crystal & system & theory & remark & QCC C_Q for In-115 [MHz] & EFG asymmetry parameter η \\
\hline
amorphous In-Ga oxide (In:Ga = 2:1) & In atom (bonded to 5 O; 3.95 Å from the defect) at an O vacancy holding one H (charge -1; as H on metal; the missing O was bonded to 2 In and 2 Ga; nearest metals In at 1.6 Å, In at 2.0 Å, Ga at 2.2 Å, Ga at 3.0 Å and Ga at 3.3 Å) & r²SCAN & such values missed their lab check, which had only other elements; a learned potential made the glass; it may ionize in a larger cell; metals trap two of the electrons, and in HSE06 such forms are almost never as stable as charge +1; includes a lasting rearrangement of the glass & -401 & 0.15 \\